{"compound": "α-cristobalite SiO2(101) with a single-silanol density of 4.9 nm⁻²", "system": "reaction Mg-O-H* + TiCl4 → Mg-O-TiCl3* + HCl (next cycle's ligand exchange; following O-H* + MgCp2 → O-Mg(C5H5)* + CpH and then O-Mg(C5H5)* + H2O → O-Mg(OH)* + CpH; the grafted Mg is bonded to two O and one OH of the surface), cell area 1.63 nm²", "method": "r2SCAN+rVV10", "remark": "the reference surface relaxed to a lower form; the starting fragment isn't quite the equation's; charges from the smooth valence density", "Bader charge of the reacting O atom at the transition state [e]": -1.22, "Bader charge of the reacting H atom at the transition state [e]": 0.58, "Bader charge of the reacting Ti atom at the transition state [e]": 2.08, "Bader charge of the reacting Cl atom at the transition state [e]": -0.67}